Simulation summary

## hydroxyl-covered (0001) face of alpha-Al2O3 bearing 15.3 bridged OH groups per square nanometre, I atom (bonded to In; accepting 2 H bonds from O; one of 3 alike) of intact adsorbed InI3, adsorption density 0.73 nm⁻²
r2SCAN ΔSCF on r2SCAN+rVV10 geometries results
remark: not checked against measurements
I 3d5/2 binding energy shift relative to I bonded to In in gas-phase InI3: -3.08 eV
ΔBE_initial(I 3d5/2) vs. I bonded to In in InI3(g): -2.27 eV
final-state contribution to the I 3d5/2 core-level shift relative to I bonded to In in gas-phase InI3: -0.81 eV